Calculated properties

r²SCAN predicts that RbScGeBr<sub>2</sub>Cl<sub>4</sub> [C2] (remark: doubtful) has a direction-averaged hole mass m<sub>h</sub> (harmonic mean) of 4.578 mₑ.